First-principles data

[RPBE//rev-vdW-DF2] the reaction RhCl(CO)2* + AlH3* → AlH3Cl* + Rh(CO)2* on Rh(111) (remark: this method puts whole depositions too far uphill): reaction energy with each species adsorbed separately = -1.01 eV
[r2SCAN + Boltzmann transport with a constant relaxation time] Pt2CdZn in P4/mmm, r2SCAN structure (remark: this method missed its lab check on Hall coefficients for a constant mean free path): weak-field ordinary Hall coefficient at 295 K with the magnetic field along the a axis = 0.076 ×10⁻¹⁰ m³/C, low-field ordinary R_H (295 K, H ∥ c) = 1.30 ×10⁻¹⁰ m³/C, ordinary Hall effect (OHE) coefficient averaged over orientations at 295 K (weak field, negative for electrons) = 0.484 ×10⁻¹⁰ m³/C
[RPBE at r2SCAN's lattice] monoclinic hafnium oxide, N–N complex (N_i–N_i), charge -1, Ci symmetry, local vibrational mode: the only one, mainly a stretch of N-N (remark: its lab check passed, but had no case like this): harmonic wavenumber = 1960 1/cm
[r2SCAN+rVV10 with HSE06 band edges] trigonal tellurium, interstitial Cl (remark: a lower state may be missing; a charge may not be stable; a further charge may be stable; this method missed its lab check): most positive thermodynamically stable charge state = 1 e, lowest thermodynamically stable charge state = -1 e
[detailed balance with unit sticking on optB88-vdW//rev-vdW-DF2] CO on the Si-terminated IrSi(011) surface (axes b < a < c) (remark: the same calculation in rev-vdW-DF2 missed its lab check on binding energies): log10 of the desorption rate constant in s⁻¹ at 200 °C = 1.6, log10 of the desorption rate constant in s⁻¹ at 300 °C = 4.1, log10 of the desorption rate constant in s⁻¹ at 400 °C = 5.9
[r²SCAN] H_i in a-In-Ga-Zn-O (In:Ga:Zn = 3:2:1), charge state +1, OH group bound to Ga (1.88 Å) and Zn (2.07 Å) through O, H···O distance to the next O 2.27 Å (remark: a learned potential made the glass; this method's wavenumbers just missed their lab check): harmonic O–H bond-stretching wavenumber = 3699 1/cm, O–H bond length = 0.969 angstrom, q_Bader(H) = 0.59 e
[ωB97X-D3(BJ)] the gas-phase ligand exchange MoO2F2 + Si2H6 → MoH(O)2F + SiH3SiH2F: Δ‡S at 298 K and 1 bar (singlet PES, referenced to separated reactants) = -152.7 J/(mol K), zero-point energy correction to the activation enthalpy from separated reactants (singlet pathway) = 4.7 kJ/mol
[ωB97M-V/SMD//B3LYP-D4] the aqueous cleavage of the Si-N bond of Si(NH2)2(OH)-NHSiH3 (a cluster model of silicon nitride) by HF2⁻, 3 further explicit waters, etchant at 1 mol/L, associative path (remark: this method missed its lab check; in ωB97M-V/SMD it lies below a neighboring minimum, so is no barrier from that side): relative free energy of the second transition structure (H transfer) at 25 °C, with the sum of the isolated reactants set to zero = 40.2 kJ/mol, Gibbs free energy of TS3 (H transfer) relative to the separated reactants at 25 °C = 42.5 kJ/mol, ΔG(isolated reactants → Si–N cleavage TS4) at 25 °C = 2.7 kJ/mol